First-principles data

| compound | symmetry | case | functional | result |
|---|---|---|---|---|
| Hf4IrRh3As4 | P-43m | - | PBEsol | cell volume per atom 18 A^3/atom |
| YLuO$_3$ | R3c, rhombohedral | neutral Lu vacancy, 30-atom cell | PBEsol | net spin magnetization integrated over the cell 3 μB; highest spin moment of any atom 0.683 μB |
| Na$_2$MoF$_6$ | P-31m, trigonal | - | PBEsol | calculated band gap E$_g$ 0.0 eV |
| (100)-oriented TiSiSb surface | P4/nmm, tetragonal | 10.8 Å film | r2SCAN | DOS within ~0.2 eV of E$_F$ 0.585 states/eV per atom |